Computed values

compound	space group	case	method	lowest energy change on exchanging the positions of two dissimilar atoms [eV]
manganese gallium silicide (Mn$_{2}$Ga$_{2}$Si)	P$\bar{3}$m1	-	r²SCAN	0.17
Fe2CoB2	Cmmm	elements: metals	r²SCAN	0.09
C14 NbFe$_{2}$	-	-	r²SCAN	0.70
Co-Ru compound CoRu$_{3}$	P6$_{3}$/mmc	-	r²SCAN	-0.08
platinum germanide (Pt$_{7}$Ge)	Fm$\bar{3}$m	-	r²SCAN	0.57
Dy-Hg compound Dy$_{4}$Hg	R$\bar{3}$m	elements: metals	r²SCAN	-1.06
Mn-Fe-Al compound MnFeAl$_{4}$	Cmmm	elements: metals	r²SCAN	-0.47
stannite Cu$_{2}$BeSnS$_{4}$	-	-	r²SCAN	0.27